{"compound": "Ta3S2", "space_group": "Aem2", "method": "r2SCAN-L", "energy of formation [eV per atom]": -0.83}
{"compound": "Cs16Ag8Sc7SbBr48", "space_group": "Fm-3m", "method": "HSEsol", "energy of formation [eV per atom]": -1.64}
{"compound": "BaGeF6", "space_group": "R-3m", "method": "r2SCAN+U", "energy of formation [eV per atom]": -3.39}
{"compound": "In15WSe16S8", "space_group": "Cm", "method": "r2SCAN+rVV10", "energy of formation [eV per atom]": -0.54}
{"compound": "Sc3SbS", "space_group": "C2/c", "method": "DFT (r2SCAN)", "energy of formation [eV per atom]": -1.27}
{"compound": "Ce2ZrO6", "space_group": "P-3m1", "method": "DFT (r2SCAN)", "energy of formation [eV per atom]": -3.68}
{"compound": "IrCuAl2", "space_group": "Cmme", "method": "DFT (r2SCAN)", "energy of formation [eV per atom]": -0.72}
{"compound": "Sc7Ag2Te2", "space_group": "Imm2", "method": "r2SCAN+rVV10", "energy of formation [eV per atom]": -0.58}